compound	symmetry	method	remark	energy of mixing ΔE_mix (reference states: AlBN2 and AlBP2, both in space group Imm2) [meV atom⁻¹]
Al2B2PN3	Imm2, No. 44	PET-OMat-S (machine-learned potential)	doubtful: it includes the strain energy of another functional's geometry	58.14
Al4B4P5N3	Imm2, No. 44	PET-OMat-S (machine-learned potential)	doubtful: it includes the strain energy of another functional's geometry	116.5